DFT results

compound; symmetry; system; method; electronic DOS in a window of about ±0.4 eV centered on the Fermi energy [states/eV per atom]
Ru2GaB; C2/c; -; DFT (r2SCAN); 0.392
rutile iridium dioxide; -; Ir-site Te, 1 in 16; DFT (r2SCAN); 0.439